First-principles data

With DFT-HSE06, we obtain for a Se dopant on an O site in dysprosia (Dy2O3) in Ia-3 a d_min(Se–Dy), q = 0 of 2.55 angstrom, a magnitude of the Se displacement from its lattice site for defect charge 0 of 0.54 angstrom, a d_min(Se–Dy), q = -1 of 2.55 angstrom and a magnitude of the Se displacement from its lattice site for defect charge -1 of 0.53 angstrom.